Within HSE03, IrGe$_{4}$ (space group P3$_{1}$21, #152) is found to have a density of states within about 0.4 eV of the Fermi level of 0.194 states/eV per atom.
Within r2SCAN, a neutral Hf vacancy (site 1 of 2) in Hf3FePt12 (space group P4/mmm) (32-atom cell) is found to have a density of states within about 0.4 eV of the Fermi level of 0.583 states/eV per atom, a spin polarisation near the Fermi level of -10.01 %, a net spin moment of the cell of 10.19 μB and a largest spin moment on one atom of 3.698 μB.
A Li substitutional on Mg in Mg$_{3}$RhPd$_{2}$Ga$_{3}$ (space group P-62m, #189) (1/9 substitution) was studied in r2SCAN, where its density of states within about 0.4 eV of the Fermi level equals 0.393 states/eV per atom.
A neutral Sn vacancy in Ti4InSnC2 (space group P-6m2) (32-atom cell) was studied in LAK, where its density of states within about 0.4 eV of the Fermi level equals 0.443 states/eV per atom.
Within r²SCAN+rVV10, Mn$_{6}$GeSi (space group P4/mmm, #123) is found to have a density of states within about 0.4 eV of the Fermi level of 0.673 states/eV per atom, a spin polarisation near the Fermi level of -33.33 % and a largest spin moment on one atom of 3.317 μB.
Within r²SCAN+rVV10, Ag substituting for Cu in Mg4AuCu (space group I422) (1 in 4) is found to have a density of states within about 0.4 eV of the Fermi level of 0.334 states/eV per atom.
Within HISS, a S substitutional on N (site 7 of 8) in Mo$_{5}$Cr$_{3}$N$_{8}$ (space group P3m1, #156) (4.17% S doping) is found to have a density of states within about 0.4 eV of the Fermi level of 0.242 states/eV per atom.
Within HISS, HfZrAl$_{4}$ (space group F-43m, #216) is found to have a density of states within about 0.4 eV of the Fermi level of 0.229 states/eV per atom.
Within PBEsol, a neutral Al interstitial in Ba$_{4}$ZnAl (space group P4/mmm, #123) (cell size N$_{atoms}$ = 24) is found to have a density of states within about 0.4 eV of the Fermi level of 0.940 states/eV per atom.
Within mBEEF, V2Al3 (space group P4/m) is found to have a density of states within about 0.4 eV of the Fermi level of 0.638 states/eV per atom.
Within WC, Y3Pd2Ga (space group P4/mmm) is found to have a density of states within about 0.4 eV of the Fermi level of 0.635 states/eV per atom.
Within HSE06, a neutral Mg vacancy (next to 4 Mg and 12 Zn) in Mg$_{3}$RuZn$_{8}$ (space group P3m1, #156) (cell size N$_{atoms}$ = 36) is found to have a density of states within about 0.4 eV of the Fermi level of 0.202 states/eV per atom.
Within r²SCAN+D3(BJ), Cd3HgO4 (space group Pmmm) is found to have a density of states within about 0.4 eV of the Fermi level of 0.161 states/eV per atom.
Within LDA, a Zn substitutional on Si in NaAlSi (space group P4/nmm, #129) (1/8 substitution) is found to have a density of states within about 0.4 eV of the Fermi level of 0.233 states/eV per atom.
Mg$_{5}$CuZn$_{4}$ (space group P4/mmm, #123) was studied in HSE06, where its density of states within about 0.4 eV of the Fermi level equals 0.242 states/eV per atom.
A Cu substitutional on Fe (site 3 of 3) in Mn$_{3}$Fe$_{5}$ (space group R-3m, #166) (20% Cu doping) was studied in PBEsol, where its density of states within about 0.4 eV of the Fermi level equals 1.389 states/eV per atom, its spin polarisation near the Fermi level equals 2.45 %, its net spin moment of the cell equals 3.212 μB and its largest spin moment on one atom equals 1.572 μB.
A B substitutional on C in MgHf$_{2}$C (space group R-3m, #166) (1/13 substitution) was studied in MVS, where its density of states within about 0.4 eV of the Fermi level equals 0.369 states/eV per atom.
Ca substituting for Ru in layered perovskite Sr2RuO4 (space group I4/mmm) (1 in 5) was studied in HSE12 (remark: doubtful: the average over energy may be far from the value at the Fermi level itself, and can even change the other way), where its density of states within about 0.4 eV of the Fermi level equals 0.184 states/eV per atom.
Ti$_{5}$TaC$_{5}$ (space group P-1, #2) was studied in HSE12s, where its density of states within about 0.4 eV of the Fermi level equals 0.282 states/eV per atom.
Within mBEEF, Hg substituting for Zn in Rh3Zn (space group I4/mmm) (1 in 8) is found to have a density of states within about 0.4 eV of the Fermi level of 0.795 states/eV per atom.
Within r²SCAN+SOC, a neutral Bi vacancy in Ti$_{6}$InBi (space group Pm-3, #200) (cell size N$_{atoms}$ = 32) is found to have a density of states within about 0.4 eV of the Fermi level of 1.479 states/eV per atom.
IrAgPtNiAl$_{4}$ (space group Amm2, #38) was studied in r2SCAN, where its density of states within about 0.4 eV of the Fermi level equals 0.318 states/eV per atom and its energy of mixing from IrPt2NiAl4 and IrAg2NiAl4 in the I4mm structure equals 9.234 meV/atom.
Within optB88-vdW, an In substitutional on Sn (site 4 of 8) in AuCuSn$_{2}$ (space group P3m1, #156) (1/24 substitution) is found to have a density of states within about 0.4 eV of the Fermi level of 0.343 states/eV per atom.
Within r2SCAN, a neutral Al interstitial in Y4AlCl5 (space group P-1) (30-atom cell) is found to have a density of states within about 0.4 eV of the Fermi level of 0.392 states/eV per atom.
MgLaPd4In2 (space group R-3m) was studied in HSE06, where its density of states within about 0.4 eV of the Fermi level equals 0.404 states/eV per atom.
Within LDA, In$_{3}$S$_{4}$ (space group P-1, #2) is found to have a density of states within about 0.4 eV of the Fermi level of 0.204 states/eV per atom.
A neutral La antisite on the Au site in LaYAuZn (space group F-43m, #216) (cell size N$_{atoms}$ = 32) was studied in optPBE-vdW, where its density of states within about 0.4 eV of the Fermi level equals 1.012 states/eV per atom.
Ti$_{3}$Co$_{2}$Zn (space group P4/mmm, #123) was studied in PBEsol, where its density of states within about 0.4 eV of the Fermi level equals 1.072 states/eV per atom.
Within r2SCAN, Ti3TaN (space group Pm-3m) is found to have a density of states within about 0.4 eV of the Fermi level of 0.581 states/eV per atom.
Cd substituting for Si in fluorite-type CoSi2 (space group Fm-3m) (6.25% Cd) was studied in PBEsol, where its density of states within about 0.4 eV of the Fermi level equals 0.438 states/eV per atom.
Within HSE06, a Pt substitutional on Al in A15 Nb$_{3}$Al (space group Pm-3n, #223) (6.25% Pt doping) is found to have a density of states within about 0.4 eV of the Fermi level of 0.888 states/eV per atom.
Within BEEF-vdW, Ni8Ge (space group I4/mmm) is found to have a density of states within about 0.4 eV of the Fermi level of 1.370 states/eV per atom and a largest spin moment on one atom of 0.372 μB.